Compound & Case & Theory & Remark & IR intensity per cell summed over both in-plane directions [km/mol] \\
\hline
pristine Si(001)(2×1) & band of the symmetric N-H stretch of NH2 bonded to Si (one mode per cell) at the reacting site after the step NH3(g) → NH2* + H* (at the two atoms of one dimer (bare Si and bare Si)), 2.4 nm² cell & PBEsol & not checked against measurements; the product may have lower forms; rough, from few k-points & 8.5 \\